Simulation summary

- amorphous Al2O3 on (-201) β-Ga2O3, Al atom (bonded to 4 O at 1.73 to 1.81 Å; 2.1 Å from the defect's centre; 4.0 Å into the amorphous Al2O3 from the interface) at an O vacancy (charge +2; 4.4 Å into the amorphous Al2O3 from the interface) in a stack: HSE06 ΔSCF (remark: atoms' shifts narrowly missed their lab check; one small model of the interface; the glass has partly ordered; the frozen core made Al's shifts 12% off in test molecules) E_B(Al 2p, with defect) − E_B(Al 2p, same atom without defect) 1.72 eV
- Si3N4 on the polar planes of Al0.25Ga0.75N, Al atom (bonded to 4 N at 1.80 to 1.95 Å; 3.7 Å from the defect's centre; 1.4 Å into the Al0.25Ga0.75N from the interface at the N face (000-1) of Al0.25Ga0.75N) at interstitial H (charge -1; 4.6 Å into the Al0.25Ga0.75N from the interface at the N face (000-1) of Al0.25Ga0.75N) in a stack: r2SCAN ΔSCF on HSE06 geometries (remark: atoms' shifts narrowly missed their lab check; one small model of the interface; the frozen core made Al's shifts 12% off in test molecules) Al 2p XPS peak shift towards higher binding energy from the mean peak position inside defect-free Al0.25Ga0.75N -0.60 eV
- pseudomorphic Al0.25Ga0.75N on GaN(0001), Al atom (bonded to 3 N at 1.88 to 1.90 Å; 1.9 Å from the defect's centre; 3.6 Å into the Al0.25Ga0.75N from the interface at the N face (000-1) of GaN) at an N vacancy (charge 0; spin moment 1 μB; 4.1 Å into the Al0.25Ga0.75N from the interface at the N face (000-1) of GaN) in a stack: HSE06 ΔSCF (remark: atoms' shifts narrowly missed their lab check; one small model of the interface; the alloy is an ordered stand-in; the mean of any spin-split line; includes a move of the unpaired electrons, which photoemission may not show; the frozen core made Al's shifts 12% off in test molecules) Al 2p XPS peak shift towards higher binding energy from the mean peak position inside defect-free Al0.25Ga0.75N 0.00 eV
- cubic Y2O3 (Ia-3), Al on Y's site next to a vacancy of O, charge 0, on the Y site with 6 O at 2.25 to 2.33 Å, atom: Al with 3 O at 1.84 to 1.89 Å, part of the defect: HSE06 ΔSCF on r2SCAN geometries (remark: such values missed their lab check, which had only other elements) Al 2p core-level binding energy shift relative to substitutional Al on the Y site in charge state 0 -1.02 eV
- wurtzite aluminium nitride (P6_3mc), vacancy–Be complex (V_N–Be_Al), charge 0, atom: Al with 3 N at 1.89 to 1.90 Å, 1.9 Å from the defect: r2SCAN ΔSCF (remark: such values missed their lab check, which had only other elements) Al 2p core-level shift (CLS) referenced to the ideal bulk crystal 0.03 eV, initial-state term of ΔE_B(Al 2p) (defective minus perfect crystal) 0.47 eV, screening contribution to the Al 2p binding-energy shift with respect to the pristine crystal -0.44 eV
- zinc-blende aluminium arsenide, substitutional Te on the As site, charge +1, atom: Al with 3 As at 2.43 Å and 1 Te at 2.69 Å, 2.7 Å from the defect: PBEsol ΔSCF on r2SCAN geometries (remark: such values missed their lab check, which had only other elements; one k-point can split like atoms by about 0.3 eV) Al 2p core-level shift (CLS) referenced to the ideal bulk crystal 0.53 eV
- a-Al2O3-coated a-InGaZn4O7, Al atom (bonded to 5 O at 1.76 to 1.90 Å; 4.6 Å from the defect's centre; 3.3 Å into the amorphous Al2O3 from the other interface) at an O vacancy with added H (charge +3; 3.7 Å into the amorphous Al2O3 from the interface) in a stack: HSE06 ΔSCF (remark: atoms' shifts narrowly missed their lab check; one small model of the interface; includes a wider rearrangement of the stack; atoms move off their sites; the passivant doesn't stay bonded at the defect; a lower structure may be missing; the frozen core made Al's shifts 12% off in test molecules) E_B(Al 2p, with defect) − E_B(Al 2p, same atom without defect) 0.77 eV
- amorphous Al2O3 on amorphous SiO2, Al atom (bonded to 4 O at 1.75 to 1.84 Å; 3.0 Å from the defect's centre; 5.4 Å into the amorphous Al2O3 from the interface) at an O vacancy (charge +2; 5.2 Å into the amorphous Al2O3 from the interface) in a stack: HSE06 ΔSCF (remark: atoms' shifts narrowly missed their lab check; one small model of the interface; includes a wider rearrangement of the stack; the frozen core made Al's shifts 12% off in test molecules) E_B − ⟨E_B⟩ for Al 2p (average taken inside the amorphous Al2O3 without the defect) 0.89 eV
- monoclinic hafnium dioxide (P2_1/c), S–Al complex (S_O–Al_Hf), charge +3, on the O site with 3 Hf at 2.04 to 2.14 Å, atom: Al with 5 O at 1.83 to 2.00 Å, 1 S at 2.30 Å and 2 Hf at 2.76 to 2.83 Å, part of the defect: HSE06 ΔSCF on r2SCAN geometries (remark: such values missed their lab check, which had only other elements) Al 2p core-level binding energy shift relative to substitutional Al on the Hf site in charge state -1 0.19 eV
- monoclinic zirconium oxide (P2_1/c), Al–Al complex (Al_Zr–Al_Zr), charge -2, atom: Al with 5 O at 1.85 to 2.00 Å, part of the defect: r2SCAN ΔSCF (remark: such values missed their lab check, which had only other elements) Al 2p core-level binding energy shift relative to substitutional Al on the Zr site in charge state -1 -0.26 eV, initial-state contribution to the Al 2p core-level shift relative to substitutional Al on the Zr site in charge state -1 -0.29 eV, final-state contribution to the Al 2p core-level shift relative to Al on the Zr site in charge state -1 0.03 eV
- h-boron nitride, O–Al complex (O_N–Al_B), at the measured lattice, charge +1, atom: Al with 3 N at 1.74 to 2.01 Å and 1 O at 1.79 Å, part of the defect: HSE06 ΔSCF on r2SCAN geometries (remark: such values missed their lab check, which had only other elements) Al 2p core-level binding energy shift relative to substitutional Al on the B site in charge state 0 2.11 eV
- overlayer of Al2O3 on (001)-oriented In0.5Ga0.5As terminated by cations, Al atom (bonded to 4 O at 1.75 to 1.79 Å; 1.9 Å from the defect's centre; 3.3 Å into the amorphous Al2O3 from the interface) at an O vacancy (charge 0; 1.7 Å into the amorphous Al2O3 from the interface) in a stack: HSE06 ΔSCF (remark: atoms' shifts narrowly missed their lab check; one small model of the interface; the alloy is an ordered stand-in; includes a wider rearrangement of the stack; its carriers may lie in a trap of the stack's own; the frozen core made Al's shifts 12% off in test molecules) E_B(Al 2p, with defect) − E_B(Al 2p, same atom without defect) 0.97 eV
- Hf0.5Zr0.5O2 (orthorhombic, (100) orientation) on Al2O3 (amorphous), Al atom (bonded to 5 O at 1.80 to 1.90 Å; 2.3 Å from the defect's centre; 0.8 Å into the amorphous Al2O3 from the interface) at an O vacancy (charge 0; at the interface) in a stack: HSE06 ΔSCF (remark: atoms' shifts narrowly missed their lab check; one small model of the interface; the alloy is an ordered stand-in; the frozen core made Al's shifts 12% off in test molecules) E_B − ⟨E_B⟩ for Al 2p (average taken inside the amorphous Al2O3 without the defect) -0.66 eV
- α-aluminium oxide (R-3c), Cu–La complex (Cu_i–La_Al), charge +1, atom: Al with 6 O at 1.81 to 2.11 Å and 1 Cu at 2.17 Å, 2.2 Å from the defect: r2SCAN ΔSCF (remark: such values missed their lab check, which had only other elements) Al 2p core-level shift (CLS) referenced to the ideal bulk crystal 0.17 eV, initial-state term of ΔE_B(Al 2p) (defective minus perfect crystal) 0.42 eV, screening contribution to the Al 2p binding-energy shift with respect to the pristine crystal -0.25 eV
- Al2O3 layer on the (0001) surface of GaN, Al atom (bonded to 4 O at 1.66 to 1.92 Å; 2.3 Å from the defect's centre; 4.2 Å into the amorphous Al2O3 from the interface at the N face (000-1) of GaN) at interstitial H (charge +1; 2.1 Å into the amorphous Al2O3 from the interface at the N face (000-1) of GaN) in a stack: r2SCAN ΔSCF on HSE06 geometries (remark: atoms' shifts narrowly missed their lab check; one small model of the interface; the glass has partly ordered; includes a wider rearrangement of the stack; the frozen core made Al's shifts 12% off in test molecules) E_B − ⟨E_B⟩ for Al 2p (average taken inside the amorphous Al2O3 without the defect) 0.25 eV
- amorphous Al2O3 on amorphous InGaZnO4, Al atom (bonded to 4 O at 1.78 to 1.86 Å and 1 Cl at 2.49 Å; bonded to the added Cl; at the interface) at an O vacancy with added 2 Cl (charge +2; 1.2 Å into the amorphous InGaZnO4 from the interface) in a stack: HSE06 ΔSCF (remark: atoms' shifts narrowly missed their lab check; one small model of the interface; includes a wider rearrangement of the stack; the frozen core made Al's shifts 12% off in test molecules) E_B(Al 2p, with defect) − E_B(Al 2p, same atom without defect) 1.39 eV
- Al2O3 layer on the (0001) surface of Al0.25Ga0.75N, Al atom (bonded to 4 O at 1.75 to 1.78 Å; 2.2 Å from the defect's centre; 4.4 Å into the amorphous Al2O3 from the interface at the Ga face (0001) of Al0.25Ga0.75N) at interstitial H (charge +1; 4.9 Å into the amorphous Al2O3 from the interface at the N face (000-1) of Al0.25Ga0.75N) in a stack: HSE06 ΔSCF (remark: atoms' shifts narrowly missed their lab check; one small model of the interface; the glass has partly ordered; the frozen core made Al's shifts 12% off in test molecules; includes this model's interface dipole) Al 2p XPS peak shift towards higher binding energy from the mean peak position inside defect-free Al0.25Ga0.75N 1.84 eV
- monoclinic HfO2(001) sandwiched between Ti3AlC(001) electrodes, Al atom (bonded to 1 F at 1.90 Å and 8 Ti at 2.65 to 3.16 Å; bonded to the added F; 4.1 Å into the electrode from the electrode's outer plane) at interstitial F (4.1 Å into the electrode from the electrode's outer plane) in a stack: LAK ΔSCF on r2SCAN geometries (remark: atoms' shifts narrowly missed their lab check; one small model of the interface; the stack's own moments are left out; the frozen core made Al's shifts 12% off in test molecules) E_B(Al 2p, with defect) − E_B(Al 2p, same atom without defect) 0.83 eV
- Al2O3/4H-SiC(0001), Al atom (bonded to 1 H at 1.76 Å and 4 O at 1.78 to 1.96 Å; bonded to the added H; 1.6 Å into the amorphous Al2O3 from the interface at the Si face (0001) of 4H-SiC) at interstitial H (charge -1; 2.8 Å into the amorphous Al2O3 from the interface at the Si face (0001) of 4H-SiC) in a stack: HSE06 ΔSCF (remark: atoms' shifts narrowly missed their lab check; one small model of the interface; includes a wider rearrangement of the stack; atoms move off their sites; the frozen core made Al's shifts 12% off in test molecules) E_B(Al 2p, with defect) − E_B(Al 2p, same atom without defect) -1.12 eV
- β-gallia (C2/m), Ge–Al complex (Ge_Ga–Al_Ga), charge +1, on the Ga site with 6 O at 1.94 to 2.07 Å and the Ga site with 4 O at 1.84 to 1.87 Å, atom: Al with 6 O at 1.87 to 1.98 Å, part of the defect: HSE06 ΔSCF on r2SCAN geometries (remark: such values missed their lab check, which had only other elements) Al 2p core-level binding energy shift relative to substitutional Al on the Ga site in charge state 0 0.47 eV
- a-Al2O3-coated MoS2 monolayer, Al atom (bonded to 4 O at 1.81 to 1.85 Å and 1 F at 2.04 Å; bonded to the added F; 3.0 Å into the amorphous Al2O3 from the interface) at an O dangling bond (backed by two Al) with F in place of the O (charge 0; 2.0 Å into the amorphous Al2O3 from the interface) in a stack: PBEsol ΔSCF on HSE06+D3(BJ) geometries (remark: atoms' shifts narrowly missed their lab check; one small model of the interface; the frozen core made Al's shifts 12% off in test molecules) E_B(Al 2p, with defect) − E_B(Al 2p, same atom without defect) 0.26 eV, Al 2p initial-state shift referenced to the same atom without the defect 0.21 eV, Al 2p ΔBE, final-state part (with defect minus without, same atom) 0.05 eV
- zinc-blende ZnS (F-43m), Al–Al complex (Al_Zn–Al_Zn), charge 0, atom: Al with 4 S at 2.32 to 2.80 Å and 1 Al at 2.56 Å, part of the defect: r2SCAN ΔSCF (remark: such values missed their lab check, which had only other elements) Al 2p core-level binding energy shift relative to substitutional Al on the Zn site in charge state +1 -1.57 eV, initial-state contribution to the Al 2p core-level shift relative to substitutional Al on the Zn site in charge state +1 -1.26 eV, final-state contribution to the Al 2p core-level shift relative to Al on the Zn site in charge state +1 -0.31 eV
- wurtzite gallium(III) nitride (P6_3mc), Li–Al complex (Li_i–Al_Ga), charge +1, atom: Al with 4 N at 1.89 to 1.92 Å, part of the defect: PBEsol ΔSCF on r2SCAN geometries (remark: such values missed their lab check, which had only other elements) Al 2p core-level binding energy shift relative to substitutional Al on the Ga site in charge state 0 0.43 eV
- TiN(001)/amorphous Al2O3/TiN(001), Al atom (bonded to 3 O at 1.84 to 1.87 Å; 1.6 Å from the defect's centre; 3.6 Å into the amorphous Al2O3 from the electrode's outer plane) at an O vacancy (2.2 Å into the amorphous Al2O3 from the electrode's outer plane) in a stack: LAK ΔSCF on r2SCAN geometries (remark: atoms' shifts narrowly missed their lab check; one small model of the interface; the stack has a lower, rebuilt form; the frozen core made Al's shifts 12% off in test molecules) E_B(Al 2p, with defect) − E_B(Al 2p, same atom without defect) -1.14 eV
- a-Al2O3-coated a-InGa3Zn2O8, Al atom (bonded to 4 O at 1.77 to 2.01 Å and 1 N at 2.01 Å; bonded to the added N; 0.1 Å into the amorphous InGa3Zn2O8 from the interface) at N on O's site with added H (charge 0; 1.0 Å into the amorphous InGa3Zn2O8 from the interface) in a stack: r2SCAN ΔSCF on HSE06 geometries (remark: atoms' shifts narrowly missed their lab check; one small model of the interface; the frozen core made Al's shifts 12% off in test molecules; includes this model's interface dipole) E_B − ⟨E_B⟩ for Al 2p (average taken inside the amorphous Al2O3 without the defect) -0.10 eV
- A-type lanthanum(III) oxide, Zr–Al complex (Zr_La–Al_La), charge +1, atom: Al with 4 O at 1.77 to 1.81 Å, part of the defect: HSE06 ΔSCF on r2SCAN geometries (remark: such values missed their lab check, which had only other elements) Al 2p core-level binding energy shift relative to substitutional Al on the La site in charge state 0 0.03 eV
- amorphous HfO2 on amorphous Al2O3, Al atom (bonded to 3 O at 1.78 to 1.80 Å and 1 Al at 2.70 Å; 1.5 Å from the defect's centre; 5.6 Å into the amorphous Al2O3 from the interface) at an O vacancy (charge 0; 4.2 Å into the amorphous Al2O3 from the interface) in a stack: r2SCAN ΔSCF on HSE06 geometries (remark: atoms' shifts narrowly missed their lab check; one small model of the interface; the frozen core made Al's shifts 12% off in test molecules) E_B(Al 2p, with defect) − E_B(Al 2p, same atom without defect) -0.87 eV
- zircon-type ZrSiO4, F–Al complex (F_O–Al_Si), charge 0, atom: Al with 3 O at 1.70 Å and 1 F at 1.76 Å, part of the defect: PBEsol ΔSCF on r2SCAN geometries (remark: such values missed their lab check, which had only other elements) Al 2p core-level binding energy shift relative to substitutional Al on the Si site in charge state -1 1.07 eV